{"compound": "K2Bi2Ti3O10", "space_group": "Aea2", "method": "r2SCAN+rVV10", "magnetization M [μB per atom]": 0.00}